amorphous HfO2 with 6.7 OH per nm², reaction Hf(NMe2)4 → HfC8H24N4(H)* (in which the surface's O-H bond parts, with what it took from the surface in brackets; Hf(NMe2)4 = tetrakis(dimethylamido)hafnium) at a full inhibitor layer of (3-aminopropyl)triethoxysilane (bound by APTES + H* → SiC7H18NO2* + C2H6O; 1.7 per nm²), 1.19 nm² cell / rev-vdW-DF2//r2SCAN+rVV10 (remark: not checked against measurements; one patch of a glass that a learned potential made) / ΔE, separated reactants → adsorbed products: -0.28 eV
α-cristobalite SiO2(101) slab terminated with NH2 at 4.9 groups/nm², reaction N-H* + Hf(MeCp)2Me(OMe) → N-Hf(MeCp)2Me* + MeOH (Hf(MeCp)2Me(OMe) = methoxo(methyl)bis(methylcyclopentadienyl)hafnium), 1.63 nm² periodic slab model / rev-vdW-DF2//r2SCAN+rVV10 (remark: not checked against measurements; the gaseous product is hardly bound there; the slab has a lower form; the surface is metastable, as it has a lower form) / ΔE, separated reactants → adsorbed products: 0.42 eV
bare W(110), reaction HfCl4 → HfCl3* + Cl* at a full inhibitor layer of butanethiol (bound by BuSH → C4H9S* + ½ H2; 6.1 per nm²), less one molecule per cell,, 1.48 nm² cell / r2SCAN+rVV10 (remark: not checked against measurements; the inhibitors move aside, over an unknown barrier; the reference layer relaxed to a lower form) / ΔE, separated reactants → adsorbed products: -0.96 eV
bare TiN(100), reaction Co(CO)3(NO) → O* + C3CoNO3*, 1.16 nm² cell / RPBE//r2SCAN+rVV10 (remark: not checked against measurements; its electronic state is in doubt; other bonds change too) / ΔEr for forming the adsorbed products from the non-interacting reactants, with the surface annealed: -1.20 eV